Computed values

Within HSE06, an adatom of Ti on free-standing monolayer WSe2 (2H) under 4% biaxial tension (remark: the same atoms are lower as another defect; the spin is unsure; a carrier spreads over the cell; such sites, shapes and spins missed their lab check) is found to have a total magnetic moment (spin only) in charge state 0 of 2 μB. A Zn atom (bonded to 4 O; 3.19 Å from the defect) at an O vacancy (charge +2; the missing O was bonded to 3 In and 1 Zn; nearest metals In at 2.3 Å, In at 2.4 Å, In at 2.7 Å, Zn at 2.8 Å and Zn at 3.2 Å) in indium zinc oxide (amorphous, 1 In per 5 Zn) was studied in LAK on r2SCAN geometries (remark: such values missed their lab check; a learned potential made the glass), where its C_Q (e²qQ/h) of ⁶⁷Zn equals 24.8 MHz. The band of the scissor of CH2 bonded to C and Ru (mixed with the C-C stretch of CH2 bonded to C and Ru; 2 modes per cell) at the reacting site after the step Ru(dmbd)(CO)3 → Ru(dmbd)(CO)2* + CO* (dmbd = 2,3-dimethylbutadiene) on clean Al(111) (1.1 nm² cell) was studied in rev-vdW-DF2 (remark: such values missed their lab check in r2SCAN+rVV10; the product may have lower forms), where its intensity-weighted centroid of the harmonic frequencies equals 1462 1/cm. In-doped m-HfO2 (P21/c), 6.25 cat% In, with 1.56% compensating O vacancies (clamped to the polar phase's (111) plane at +2% biaxial strain, in its own lowest orientation, one quasi-random Hf30In2O63 cell) was studied in HSE06 on r2SCAN+rVV10 geometries (remark: not checked against measurements), where its highest occupied level relative to that of the polar Pca2_1 film, aligned at the anions equals -0.15 eV and its E_CBM − E_CBM(polar Pca21 film), aligned at the anions equals -0.42 eV. Within LDA on r2SCAN+rVV10 geometries, a shorted capacitor of polar (Pca21) Hf0.5Zr0.5O2 (111) between Rh(111) electrodes (6 cation planes thick, ordered alloy, fcc Rh strained to fit the film, abrupt single-domain model, polarization counted from cubic fluorite, with 1/2 O added and 1/2 H added for each outermost cation at its top interface, polarized toward the top interface) (remark: not checked against measurements) is found to have an internal electric field along the film normal (positive along the polarization) of 2.5 MV/cm. Cr_Ge in diamond-cubic Ge (space group #227) (neutral, 2 unpaired electrons) was studied in HSE06 (partly with r2SCAN force constants) + T-matrix and Boltzmann transport (remark: the same calculation in r2SCAN missed its lab check; leaves out scattering by the defect's spin or reorientation; from a small supercell, whose images affect the defect strongly), where its critical defect concentration for a 10% drop in κL at 300 K equals 7.7e+18 per cm³ and its critical defect concentration for a 50% drop in κL at 300 K equals 1.6e+20 per cm³. Within PBEsol on HSE06 geometries, N_O–Zr_Al in alpha-Al2O3 (space group #167) (charge +1, spin 1/2, about C1 symmetry, nucleus: Al with 5 O at 1.81 to 2.03 Å and 1 N at 1.93 Å, 1.93 Å from the atom with the most spin) (remark: the sign means little, as η is near 1) is found to have a ²⁷Al nuclear quadrupole coupling constant (NQCC) of 4.24 MHz. the gas-phase reaction Ti(OMe)4 → Ti(OMe)3 + OMe was studied in a collision-limit estimate on ωB97M-V//PBE0-D3(BJ) (remark: not checked against measurements; unsure, as CCSD(T) disagrees), where its upper-limit estimate of log10(k∞ / s⁻¹) at T = 200 °C equals -21.3, its upper-limit estimate of log10(k∞ / s⁻¹) at T = 300 °C equals -14.1 and its upper-limit estimate of log10(k∞ / s⁻¹) at T = 400 °C equals -9.1.